Within r²SCAN, monoclinic Pd₇Sn₇Pb (No. 6) is found to have a density of 9.682 g/cm³, a mean distance to the nearest neighbour of 2.730 Å, a lattice constant a of 5.618 Å, a lattice constant b of 4.219 Å, a lattice constant c of 13.19 Å and a β of the conventional cell of 102.1 °.

A neutral zinc vacancy in monoclinic Pd₅Au₂Zn₂ (No. 12) (36-atom cell) was studied in r²SCAN, where its mean outward shift of the defect site's first shell of neighbours equals -0.024 Å and its largest shift of a host atom equals 0.088 Å.

Within PBEsol, tetragonal B₅N₂P₂As (No. 119) is found to have a calculated gap between filled and empty levels of 0.106 eV.

Within BEEF-vdW, tetragonal Fr₂RbNbTe₄ (No. 121) is found to have a mean electron effective mass of 0.82 m_e.

monoclinic PtSnWS₆ (No. 5) was studied in rev-vdW-DF2, where its volume equals 21.3 Å³/atom.

monoclinic Po₆Bi₅AsSe₃ (No. 8) was studied in r2SCAN+D3(BJ), where its mean distance from As to its 6 nearest neighbours equals 3.018 Å and its mean distance from Bi to its 6 nearest neighbours equals 3.097 Å.

tetragonal Co₅CuGa₄ (No. 123) was studied in r2SCAN+rVV10 (remark: doubtful: it includes the strain energy of another functional's geometry), where its formation energy equals -0.08 eV/atom.

Within PBEsol, a neutral oxygen vacancy in a sheet of CaPb₂O₂Cl₂ (35-atom cell) is found to have an ionization energy of 4.65 eV.

Substitutional cadmium on the aluminum site in cubic TaCo₂Al (No. 225) (1 in 8) was studied in optB86b-vdW, where its density of states within about 0.4 eV of the Fermi level equals 0.578 states/eV per atom, its net spin moment of the cell equals 14.46 μB and its largest spin moment on one atom equals 0.913 μB.

The (110) surface of monoclinic Ta₂WMo₆ (No. 12) (8.4 Å film) was studied in r2SCAN+SOC (remark: doubtful: it includes the strain energy of another functional's geometry), where its surface energy equals 3.37 J/m2.

The (010) surface of orthorhombic Y₂Au (No. 62) (14.7 Å film) was studied in HSE06, where its calculated band gap equals 0.00 eV.

A (100) thin film of Ta₃W₂Mo (about 8 Å thick (on the ordered crystal's own axes), with Ru for the outermost W) was studied in MS0, where its work function equals 4.02 eV.